First-principles data

When a surface Ru atom (bonded to 9 Ru, and to W of the adsorbate; level with the adsorbate-free surface's top heavy atom) beside the adsorbed product of the step WF6 → WF5* + F* on bare Ru(0001) (coverage 0.99 per nm²) is calculated with PBEsol ΔSCF on r2SCAN+rVV10 geometries (remark: its lab check passed, but had no case like this; the product may have lower forms), the core-level Ru 3d5/2 binding energy (from the Fermi level, calibrated to one measured line) is 279.79 eV and the core-level Ru 3d5/2 binding-energy shift (relative to the substrate's own line) is -0.20 eV.